First-principles data

r2SCAN gives trigonal Mg6SeS2Te3 (space group P31m) (+1% (0001) biaxial strain) a computed minimum direct band gap of 2.255 eV.
PBEsol+DMFT predicts that orthorhombic Ba2MnS4 (space group Fmmm) (remark: not the ground state) has a long-time d-shell moment in the paramagnet (maximum over sites) of 3.501 μ_B and an instantaneous d-shell moment (maximum over sites) of 3.699 μ_B.
r2SCAN gives orthorhombic Fe2Ir5 (space group Immm) (remark: not the ground state) a magnetic moment of 0.80 μB per atom.
PBEsol predicts that cubic Cr3Sn (space group Pm-3n) (remark: without LO-TO splitting) has a highest phonon wavenumber at q = 0 (without LO–TO splitting) of 300 cm-1.
MS0 predicts that hexagonal CdSnSSe (space group P6_3mc) (remark: doubtful: it includes the strain energy of another functional's geometry) has a formation enthalpy of -0.28 eV per atom.
LDA predicts that tetragonal ordered Hf0.5Ti2.5Ge2 (space group P4/m) has a N(E) within ~0.2 eV of E_F of 0.867 states/eV per atom.
rMS-RPBEl gives K2ZrTaN6 (space group P4/mmm) (P4/mmm order with 33% unlike pairs) (remark: doubtful: it includes the strain energy of another functional's geometry) an energy relative to the ordered Fm-3m structure of 24.44 meV/atom.
Stillinger-Weber (force field) gives Cd5Zn2STe6 (space group Cm) (remark: without LO-TO splitting) a highest phonon wavenumber at q = 0 (without LO–TO splitting) of 395 cm-1.
GFN1-xTB (tight binding) gives rhombohedral Pb5SnZnSe7 (space group R3m) (-1% uniaxial deformation along [0001]) an energy relative to the unstrained structure of 0.288 meV/atom and a uniaxial stress (tension positive) of -0.359 GPa.
r2SCAN gives orthorhombic VFe5 (space group Cmmm) (remark: doubtful) a N(E) within ~0.2 eV of E_F of 0.434 states/eV per atom, a spin polarisation of the electronic states near the Fermi level of -15.37 % and a maximum site-projected spin moment of 2.592 μ_B.
SevenNet-0 (machine-learned potential) predicts that rhombohedral W2Mn3Co (space group R-3m) has a G_Hill of 48.93 GPa, an isotropic Young's modulus in the Voigt–Reuss–Hill (VRH) scheme of 138.4 GPa, an elastic stiffness coefficient c11 of 349.5 GPa, an elastic stiffness coefficient c12 of 242.0 GPa, an elastic stiffness coefficient c13 of 225.2 GPa and an elastic stiffness coefficient c33 of 338.2 GPa.
MACE-MPA-0+D3(BJ) (machine-learned potential) predicts that Cu2Sb2O2SSe (space group P4mm) has a lowest optical-branch frequency at the BZ center (negative for an imaginary mode) of 39.02 cm-1.
r2SCAN gives cubic AgBC4As4 (space group P-43m) an electron effective mass m* of 1.67 m0.
HSE06 gives tetragonal ZnY2Pd3 (space group P4/mmm) (-1% (001) biaxial strain) (remark: doubtful: the k-mesh, or the interpolation on it, may be too coarse) a N(E) within ~0.2 eV of E_F of 0.472 states/eV per atom, an energy relative to the unstrained structure of 1.796 meV/atom and a ⟨σ_∥⟩ (tension positive) of -1.260 GPa.
PET-MAD-S 1.6+D3(BJ) (machine-learned potential) predicts that YAgMo2O8 (space group P-3m1) has a lowest optical-branch frequency at the BZ center (negative for an imaginary mode) of -45.17 cm-1.
r2SCAN predicts that monoclinic Na2MgZrSeS3 (space group C2/m) (C2/m ordering, 50% unlike pairs) has a formation enthalpy of -1.66 eV per atom.
rVV10 gives W6SeS3 (space group Amm2) a computed E_gap of 0.00 eV.
PBEsol predicts that trigonal ordered Cd0.625Hg0.375S (space group P3m1) (-1.6% (11-20) biaxial strain) (remark: doubtful: the gap is so narrow that the bands may be inverted) has a harmonic average of the effective mass of holes over crystal directions of 0.155 m0.
LDA predicts that CTe2 (space group Cmce) (remark: doubtful: it includes the strain energy of another functional's geometry) has a relative energy vs. the Pa-3 polymorph of -28.46 meV/atom.
PBEsol gives orthorhombic VCoGe (space group Pnma) (-2.4% (001) biaxial strain) an atomic volume of 12.1 Å³/atom.
As measured, MnS2 (Pa-3) has a formation enthalpy of -53.5 kcal/mol (298 K). MACE-MPA-0 (machine-learned potential) gives MnS2 (space group Fd-3m) a formation enthalpy of -0.56 eV per atom.
TM predicts that orthorhombic Mg2Au2Ga (space group Immm) (remark: doubtful: it includes the strain energy of another functional's geometry) has a formation enthalpy of -0.34 eV per atom.
r2SCAN gives monoclinic ordered Ta0.25Nb0.75N (space group P2_1/m) (P = 3 GPa) a unit-cell parameter a of 6.221 Å, a b-axis length of 4.343 Å, a c lattice constant of 7.057 Å, a volumetric mass density of 9.983 g/cm3, a mean nearest-neighbor separation of 2.131 Å and a shortest N–neighbor distance in the first coordination shell of 2.062 Å.
r2SCAN-L gives orthorhombic RuIrCo (space group Pmm2) a N(E) within ~0.2 eV of E_F of 1.260 states/eV per atom, a spin polarisation of the electronic states near the Fermi level of -8.15 % and a maximum site-projected spin moment of 1.441 μ_B.